formula & symmetry & system & theory & remark & ionization potential (IP) [eV] \\
\hline
strontium calcium iridium oxide (SrCa$_{3}$IrO$_{6}$) & C2, No. 5 & (11$\bar{1}$) face, terminated by Ca$_{2}$O over O, from the bulk band edges & r²SCAN & - & 3.16 \\
LaYO$_{3}$ (lanthanum yttriate) & Imma, No. 74 & (010) face, terminated by a half layer of LaO over O, from the bulk band edges & r²SCAN & - & 3.60 \\
Y$_{2}$S$_{3}$ (yttrium sesquisulfide) & Pnma, No. 62 & (001) face, terminated by Y over S, from the bulk band edges & HSE06 & - & 4.97 \\
rubidium manganese chloride (Rb$_{3}$Mn$_{2}$Cl$_{7}$) & I4/mmm, No. 139 & (112) face, terminated by Rb over Cl and 2 Cl, from the bulk band edges & r2SCAN+U+rVV10 & - & 6.11 \\
matlockite-type praseodymium oxide chloride (103) surface & - & terminated by Cl over PrO, from the bulk band edges & HSE06 & 4f levels left out & 7.14 \\
gallium titanium vanadium selenide (GaTi$_{2}$V$_{2}$Se$_{8}$) & Imm2, No. 44 & (011) face, terminated by Ti over 3 Se, from the bulk band edges & r²SCAN & - & 4.08 \\
strontium tin sulfide (Sr$_{2}$SnS$_{5}$) & P2$_{1}$2$_{1}$2, No. 18 & (041) face, terminated by S (out of SnS$_{5}$) over Sr$_{4}$S$_{3}$, 2 S, SnS$_{4}$ (out of SnS$_{5}$) and Sn, from the bulk band edges & r²SCAN & - & 5.35 \\
Ag$_{2}$HgSiS$_{4}$ (101) surface & I$\bar{4}$2m, No. 121 & terminated by a half layer of Hg over S, from the bulk band edges & HSE06 & - & 5.99 \\
LiVO(PO$_{4}$) (lithium vanadium oxyphosphate) & Pnma, No. 62 & (100) face, terminated by O over O, 2 Li and O, from the bulk band edges & r2SCAN+U & - & 6.35 \\
triclinic OsLa6I10 & P-1, triclinic & (011) surface plane, I-terminated, with I (out of LaI), I, La (out of LaI), La and La beneath, from the bulk band edges & HSE06 & - & 4.30 \\
melilite-type Na$_{2}$ZnV$_{2}$O$_{7}$ (101) surface & - & terminated by O (out of 3 O) over Na, 2 O (out of 3 O) and V, from the bulk band edges & r²SCAN & - & 7.23 \\
MgInBr3 & Pnma & (001) surface, ending in Br over In, from the bulk band edges & r2SCAN+rVV10 & - & 5.72 \\
hexagonal FeInO$_{3}$ (10$\bar{1}$1) surface & - & terminated by a half layer of In over 2 O, from the bulk band edges & r2SCAN+U & - & 5.51 \\
magnesium niobium oxide (MgNb$_{2}$O$_{4}$) & Pbcm, No. 57 & (110) face, terminated by 2 Nb over 3 O, from the bulk band edges & r²SCAN & - & 4.21 \\
ZnAlSbTe (11$\bar{2}$0) surface & R3m, No. 160 & terminated by ZnAlSbTe over ZnAlSbTe, from the bulk band edges & HSE06 & - & 5.34 \\
strontium calcium zinc fluoride (SrCaZn$_{2}$F$_{8}$) & I$\bar{4}$, No. 82 & (112) face, terminated by F over F and F, from the bulk band edges & HSE06 & - & 10.22 \\
cesium tin selenide (CsSnSe$_{3}$) & P$\bar{1}$, No. 2 & (11$\bar{1}$) face, terminated by Se over Se and SnSe, from the bulk band edges & r2SCAN+rVV10 & - & 5.69 \\
BaSeO$_{4}$ (barium selenate) & Pnma, No. 62 & (100) face, terminated by O over Ba, from the bulk band edges & HSE06 & - & 7.11 \\
gallium molybdenum fluoride (GaMoF$_{6}$) & R$\bar{3}$, No. 148 & (10$\bar{1}$4) face, terminated by F over F and GaMoF$_{2}$, from the bulk band edges & HSE06 & - & 8.12 \\
silver copper aluminum telluride (AgCuAl$_{2}$Te$_{4}$) & I$\bar{4}$, No. 82 & (102) face, terminated by Te over AgCuAl$_{2}$Te$_{3}$, from the bulk band edges & r2SCAN+rVV10 & - & 5.12 \\
Tl6TeO6 & R-3 & (11-20) surface, ending in Tl over O, from the bulk band edges & HSE06 & - & 5.06 \\
GaTaO$_{4}$ (gallium orthotantalate) & C2/m, No. 12 & (001) face, terminated by O over O and GaO, from the bulk band edges & HSE06 & - & 8.06 \\
Sr4Zn3F14 & P-62m & (10-10) surface, ending in F over SrF, from the bulk band edges & r²SCAN & - & 8.12 \\
C$_{16}$H$_{12}$CoN$_{6}$S$_{2}$ (100) surface & C2/c, No. 15 & terminated by a half layer of H over H, C, C, H, C, C, a half layer of H and C, from the bulk band edges & r2SCAN+rVV10 & - & 4.29 \\